β-titanium | MEAM (force field) | energy relative to hcp 23.82 meV atom⁻¹
β-zirconium [Im-3m, #229] | PET-OMAD-S (machine-learned potential) | energy relative to hcp 61.10 meV atom⁻¹